DFT results

[DFT (r2SCAN)] diamond-cubic Ge (Fd-3m), interstitial F next to interstitial O, at the measured lattice, charge +1: average Bader charge of 3 Ge atoms 4.1 Å from the defect center = 0.02 e, average Bader charge of 3 Ge atoms 4.2 Å from the defect center = 0.01 e, average Bader charge of 2 Ge atoms 4.4 Å from the defect center = 0.02 e
[r²SCAN on r²SCAN+rVV10 geometries] Si0.5Ge0.5(100)-(2×1) slab whose dimer atoms each carry one H, surface Ge atom (bonded to H, 2 Si and Ge; level with the surface's top heavy atom; one of 2 alike) (remark: one random arrangement of the alloy): atoms-in-molecules (AIM) charge on Ge in the ground state = 0.11 e, Bader charge of Ge with the core hole (hole charge included) = -0.39 e